According to r2SCAN+rVV10, OH-covered amorphous HfO2 (6.7 nm⁻²) at a HCl coverage of 0.8 nm⁻² (1.20 nm² surface cell) (remark: a rebuilt layer, which a real surface needn't reach; from a provisional projection; one patch of a glass that a learned potential made) has a baseline mean ICOHP per surviving Hf–O back bond, prior to modification, surface Hf that goes on to bond 1 added Cl of -4.87 eV and a mean ICOHP of remaining hafnium–oxygen back bonds after the modification at surface Hf attached to 1 added Cl of -4.28 eV.